Calculated properties

Within HSE, LaYbH2O4 (space group Pm) (ε_biax = -0.8% in the (100) plane) is found to have an a-axis length of 4.355 Å, a b-axis lattice constant of 3.689 Å, a c-axis length of 6.098 Å, a calculated density of 6.743 g/cm^3, a ⟨dNN⟩ of 1.619 Å and a shortest Yb–neighbor distance in the first coordination shell of 2.235 Å.

Within r2SCAN+rVV10, HfZrSeO5 (space group Pm) (remark: doubtful: it includes the strain energy of another functional's geometry) is found to have an E_form of -2.62 eV per atom.